{"formula": "Heusler Ni2MnSb", "sg": "Fm-3m", "xc": "DFT (PBEsol)", "remark": "without LO-TO splitting", "highest optical phonon frequency at Γ [1/cm]": 205}
{"formula": "Bi2Te3", "case": "sheet, +0.75% biaxial strain in its plane", "xc": "revPBE+SOC", "theoretical minimum direct energy gap [eV]": 0.536}
{"formula": "Co2B", "sg": "I4/mcm", "case": "+3% biaxial strain in the (001) plane, other dimensions held", "xc": "DFT (PBE)", "magnetic moment [μB per atom]": 0.8, "experiment": "unstrained Co2B (I4/mcm): saturation moment per atom 0.507 μB (printed per 3d atom)"}
{"formula": "Sr2HfSnO6", "sg": "Fm-3m, #225", "xc": "PET-OMat-S (machine-learned potential)", "lowest zone-center optical phonon frequency (negative if imaginary) [1/cm]": -154.5}
{"formula": "Cd2CuO3", "sg": "Immm", "case": "+1% biaxial strain in the (100) plane", "xc": "DFT (PBEsol)", "near-Fermi-level density of states (DOS, window half-width ≈ 0.2 eV) [states/eV per atom]": 0.142, "ΔE vs. the undeformed cell [meV per atom]": 2.518, "average of the two in-plane principal stresses (tension taken as positive) [GPa]": 3.514}
{"formula": "Li4InVO6", "sg": "Cm, #8", "xc": "PET-OMat-S (machine-learned potential)", "lowest zone-center optical phonon frequency (negative if imaginary) [1/cm]": 113.2}
{"formula": "Ni3Cu3In2", "sg": "R-3m, #166", "xc": "DFT (LDA)", "near-Fermi-level density of states (DOS, window half-width ≈ 0.2 eV) [states/eV per atom]": 0.563}
{"formula": "ordered Na0.5Li0.5S", "sg": "P63/mmc, #194", "xc": "RPBE", "remark": "doubtful: it includes the strain energy of another functional's geometry", "ΔE_f [eV per atom]": -0.8}
{"formula": "BaCaHf2O6", "sg": "P4/mmm, #123", "xc": "DFT (LDA)", "remark": "doubtful", "harmonic mean of the directional hole effective masses [m_0]": 1.192}
{"formula": "Mg2CdZnS4", "sg": "P4mm", "xc": "DFT (PBE)", "crystallographic density D_x [g/cm³]": 3.995, "mean nearest-neighbour (NN) spacing [angstrom]": 2.580, "cell parameter a [angstrom]": 3.733, "lattice constant c [angstrom]": 10.58, "S-site bond distance averaged over the first neighbor shell [angstrom]": 2.639}
{"formula": "Ni3Al", "sg": "Fm-3m, #225", "case": "at 6 GPa", "xc": "WC", "near-Fermi-level density of states (DOS, window half-width ≈ 0.2 eV) [states/eV per atom]": 0.682, "Fermi velocity averaged over the Fermi surface [10⁵ m/s]": 3.174}
{"formula": "ordered Zr0.5Ti0.5S2", "sg": "I-4m2, #119", "case": "under biaxial strain of -1% in the (110) plane", "xc": "DFT (PBEsol)", "cell parameter a [angstrom]": 4.927, "lattice constant c [angstrom]": 10.30, "crystallographic density D_x [g/cm³]": 3.553, "mean nearest-neighbour (NN) spacing [angstrom]": 2.422, "smallest first-neighbour distance of zirconium [angstrom]": 2.471, "maximum first-shell bond length around zirconium [angstrom]": 2.518}
{"formula": "MgZnBi4O12", "sg": "Pm", "case": "+0.8% biaxial strain in the (001) plane", "xc": "PET-OMat-S+D3(BJ) (machine-learned potential)", "volume [Å³/atom]": 14}
{"formula": "CuPt-type In0.5Ga0.5As", "xc": "DFT (PBE)", "volume [Å³/atom]": 27}
{"formula": "Li2AgTl", "sg": "Fm-3m, #225", "xc": "PET-OMat-S (machine-learned potential)", "ΔE_f [eV per atom]": -0.2}
{"formula": "Pr2CuO4", "sg": "I4/mmm, #139", "case": "[100] axis strained uniaxially by -1%", "xc": "DFT (PBEsol)", "magnetic moment [μB per atom]": 0.5}